Simulation summary

[r2SCAN shifted to the HSE06 gap] Cu2ZrTeS2 in C2/m: refractive index in the long-wavelength limit = 3.21, high-frequency dielectric constant ε∞ = 10.3, refractive index at 589 nm = 3.39, optical birefringence (λ → ∞) = 0.558, 589 nm birefringence = 0.466, direct optical absorption onset E_onset at 1 μm⁻¹ = 0.96 eV